Simulation summary

## monoclinic ZrO2 (P21/c), Ti on Zr's site, in its lowest form at each charge
DD-r2SCAN results
remark: not checked against measurements
transition level above valence band (-1/-2): 5.53 eV
pressure coefficient of the transition level's height above the valence band (-1/-2): 37 meV/GPa
pressure coefficient of the transition level's depth below the conduction band (-1/-2): -35 meV/GPa

## unmodified (-111) face of monoclinic-phase HfO2, etch step CH3F(g) → CH3 (on 1 O) + F (on 1 Hf) (CH3F breaking its C-F bond), 1.31 nm² cell
r2SCAN+rVV10 results
Bader charge of the reacting Hf atom at the transition state: 2.76 e
Bader charge of the reacting O atom at the transition state: -1.21 e
Bader charge of the reacting C atom at the transition state: 0.17 e
Bader charge of the reacting F atom at the transition state: -0.68 e

## adatom of H on free-standing monolayer MoS2 (2H) under 2% biaxial tension
rev-vdW-DF2 results
remark: such values missed their lab check
transition level above valence band (+1/0): 0.87 eV
transition level below conduction band (+1/0): 0.44 eV
transition level relative to the vacuum level (+1/0): -5.19 eV
transition level above valence band (0/-1): 1.49 eV
transition level below conduction band (0/-1): -0.18 eV
transition level relative to the vacuum level (0/-1): -4.57 eV

## thermal ALD of RuAl on Al-terminated RuAl(100) from [RuCl2(CO)3]2, then AlH3(N(CH3)3), doses: 10 Pa for 2 s then 100 Pa for 10 s, with 5 s purges
a mean-field microkinetic model on optB88-vdW//rev-vdW-DF2 (worse than guessing on published processes) results
remark: this model missed its lab check; growth from the precursor alone may be false; the model has no sink for the precursor's carbon, so any that stays limits growth; some by-products' volatility is assumed; no growth of RuAl, with solid C favoured; that may be false, as this functional puts deposition too far uphill; not yet steady
net Al growth per cycle (100 °C): 0.00 atoms/nm²
net Ru growth per cycle (100 °C): 0.00 atoms/nm²

## the gas-phase dissociative electron attachment e⁻ + InCl(PH3) → In(PH3)⁻ + Cl
r2SCAN-D4//ωB97X-D3(BJ) results
remark: not checked against measurements
thermochemical threshold energy at 0 K: 3.92 eV

## subsurface B (interstitial) at stepped Mo(321), 1.8 B atoms/nm², most stable site up to 2.15 Å deep
r2SCAN+rVV10 on rescaled rev-vdW-DF2 geometries results
remark: the same calculation in rev-vdW-DF2 missed its lab check on pure metals
absorption energy (B taken from gaseous BH3 minus 3/2 H2, negative if exothermic): -0.15 eV
energy relative to B on the surface: 1.16 eV

## Ru (0001), bare, reaction [C2H3N3]* + Ru(tmm)(CO)3 → [C2H3N3]Ru(tmm)(CO)2* + CO (Ru(tmm)(CO)3 = tricarbonyl(trimethylenemethane)ruthenium) at a full inhibitor layer of 1,2,4-triazole (bound by triazole → C2H3N3*; 3.8 per nm²), 1.57 nm² cell
r2SCAN+rVV10 results
remark: not checked against measurements; from a constrained structure, not a true saddle
transition-state energy (relative to the separated reactants): 0.89 eV
activation barrier (from the adsorbed state): 1.62 eV

## monoclinic Hf0.5Zr0.5O2, space group P21/c, doped with strontium (3.12% of cation sites) and containing 1.56% compensating oxygen vacancies, clamped to the polar phase's (111) plane at +2% biaxial strain, in its own lowest orientation, one quasi-random Zr16Hf15SrO63 cell
LDA results
remark: not checked against measurements
shortest edge of the pseudocubic cell: 4.916 Å
middle edge of the pseudocubic cell: 5.075 Å
longest edge of the pseudocubic cell: 5.289 Å

## NO adsorbed on Si-terminated tetragonal WSi2(112), 1.24 nm² cell
rev-vdW-DF2 results
remark: the surface itself rearranges; lies above a mixture of thinner and denser layers in rev-vdW-DF2
work function (8.0 per nm²): 5.97 eV
mean Bader charge per adsorbate (8.0 per nm²): -2.14 e

## the gas-phase dissociative electron attachment e⁻ + Rh(CO)(N2) → Rh(CO)⁻ + N2
PBE0-D3(BJ)//ωB97X-D3(BJ) results
remark: not checked against measurements
thermochemical threshold energy at 0 K: -0.30 eV

## amorphous In-Ga-Zn oxide (In:Ga:Zn = 1:3:2), In atom (bonded to 6 O; 3.81 Å from the defect) at an O vacancy holding one H (charge -1; as H on metal; the missing O was bonded to 1 In and 3 Ga; nearest metals Ga at 1.8 Å, Ga at 2.2 Å, In at 2.2 Å, Ga at 2.4 Å and Ga at 3.0 Å)
r²SCAN results
remark: such values missed their lab check, which had only other elements; a learned potential made the glass; metals trap two of the electrons, and in HSE06 such forms are almost never as stable as charge +1; includes a lasting rearrangement of the glass; the sign means little, as η is near 1
quadrupole coupling C_Q of ¹¹⁵In: -172 MHz
field-gradient asymmetry η: 0.91

## zinc-blende SiC, Se_C, charge +2
HSE06 results
distance from Se to Si (the 4 nearest Si): 2.23 Å
stretching force constant between Se and Si (the 4 nearest Si): 11.8 eV/Å²

## alpha-quartz SiO2 (P3221), interstitial Au, charge +2, spin 1/2, about C2 symmetry, nucleus: O with 2 Si at 1.64 to 1.66 Å, 2.47 Å from the atom with the most spin, mean of 2 alike
PBEsol on HSE06 geometries results
remark: the sign means little, as η is near 1
quadrupole coupling eQVzz/h of ¹⁷O: -4.40 MHz

## low-density a-InGaZnO4 (ρ = 5.24 g/cm³), In atom (neighbours O at 2.01, 2.02, 2.11 and 2.12 Å; nearest metal Ga at 3.24 Å; 2.64 Å from the defect) at interstitial H (charge +1; as a hydroxyl; nearest metals Zn at 2.4 Å, In at 2.6 Å, In at 2.9 Å, In at 3.1 Å and Ga at 3.2 Å)
HSE06 on r2SCAN geometries results
remark: such values missed their lab check, which had only other elements; a learned potential made the glass; the sign means little, as η is near 1
quadrupole coupling C_Q of ¹¹⁵In: 271 MHz
field-gradient asymmetry η: 0.99

## electron-induced fragmentation of a free Mg(O2CH)2 molecule into Mg(O2CH) + O2CH⁺ + 2e⁻ with the ion in a rearranged structure
B2GP-PLYP-D3(BJ)//ωB97X-D3(BJ) results
remark: not checked against measurements
thermochemical threshold energy at 0 K: 13.11 eV

## gas-phase reaction Sb(OtBu)3 → Sb(OH)(OtBu)2 + Me2C=CH2
r2SCAN-D4//PBE0-D3(BJ) results
remark: not checked against measurements
activation enthalpy at 298 K (one step): 201.0 kJ/mol

## LiTaO3 (R3c), LiNbO3-type structure, in compression along [2-1-10], other stresses relaxed
PBEsol results
true compressive stress (at 0.8% compressive strain): 1.60 GPa
true compressive stress (at 2% compressive strain): 4.03 GPa
true compressive stress (at 4% compressive strain): 8.09 GPa
true compressive stress (at 6% compressive strain): 11.9 GPa
true compressive stress (at 8% compressive strain): 15.6 GPa
true compressive stress (at 10% compressive strain): 19.0 GPa

## gas-phase dissociative ionization e⁻ + MeCHO → CH3CO⁺ + H + 2 e⁻, parent molecule: acetaldehyde
B2GP-PLYP-D3(BJ)//ωB97X-D3(BJ) results
remark: this method's mean absolute error is over its lab check's limit
thermochemical threshold energy at 0 K: 10.60 eV

## Mo(HF)(NH)F5_ads → Mo(NH)F5_ads + HF_ads on Mo2N(001) (β phase, Mo/N surface termination)
rev-vdW-DF2 results
remark: this method missed its lab check; a bond is so stretched that an adsorbate may be little more than its pieces; only an estimate, as no saddle converged; the top lies below the separated reactants or products
activation barrier from the adsorbed reactant: -0.06 eV

## amorphous In-Ga mixed oxide with a molar In-to-Ga ratio of 3:1, O atom (neighbours Ga at 2.01 Å (which has 5 O), In at 2.18 Å (6 O), In at 2.18 Å (5 O), In at 2.19 Å (6 O); 3.07 Å from the defect) at an O vacancy (charge +2; the missing O was bonded to 3 In and 1 Ga; nearest metals Ga at 1.9 Å, In at 2.3 Å, In at 2.5 Å, In at 2.5 Å and In at 3.4 Å)
r²SCAN results
remark: such values missed their lab check; a learned potential made the glass; includes a lasting rearrangement of the glass; the sign means little, as η is near 1
quadrupole coupling C_Q of ¹⁷O: -1.80 MHz
field-gradient asymmetry η: 0.93

## Si(OH)3-OSi(OH)3 + HF2⁻ + NH4⁺ reaction (aqueous, Si-O cleavage, SiO2 cluster model), 3 further explicit waters, etchant at 1 mol/L, its parts already together, associative path
ωB97M-V/SMD//B3LYP-D4 results
remark: this method missed its lab check
Gibbs energy of the reactant complex relative to the separated reactants (25 °C): -1.3 kJ/mol
Gibbs energy of the first transition state relative to the separated reactants (Si-F forms, 25 °C): 35.0 kJ/mol
Gibbs energy of the first intermediate relative to the separated reactants (adduct, 25 °C): 23.3 kJ/mol
Gibbs energy of the second intermediate relative to the separated reactants (adduct, 25 °C): 34.7 kJ/mol
Gibbs energy of the third transition state relative to the separated reactants (Si-O breaks, 25 °C): 35.3 kJ/mol
Gibbs energy of the product complex relative to the separated reactants (25 °C): 5.3 kJ/mol

## GaH3⁻ production from (GaH3)2(g) by electron attachment with loss of neutral GaH3
ωB97M-V//ωB97X-D3(BJ) results
remark: not checked against measurements
thermochemical threshold energy at 0 K: 0.72 eV

## substitutional Si at the C site near the interface between SiO2 and the polar faces of 4H-SiC, 3.0 Å into the 4H-SiC from interface 2, the C face, (000-1), of 4H-SiC against SiO2, at a site bonded to 4 Si
HSE06 results
remark: one site in one model; a metastable level; this method missed its lab check
vertical level above valence band of 4H-SiC (charge -1 to -2): 3.52 eV
relaxation energy after the vertical transition (charge -1 to -2): 0.51 eV
vertical level above valence band of 4H-SiC (charge -2 to -1): 2.47 eV
relaxation energy after the vertical transition (charge -2 to -1): 0.54 eV
mass-weighted displacement ΔQ between the charge states (-1/-2): 2.2 amu^½ Å

## gas-phase dissociative ionization e⁻ + Mo(NtBu)2(OH)2 → Mo(NtBu)2(OH)⁺ + OH + 2 e⁻
PBE0-D3(BJ)//ωB97X-D3(BJ) results
remark: not checked against measurements
thermochemical threshold energy at 0 K: 11.24 eV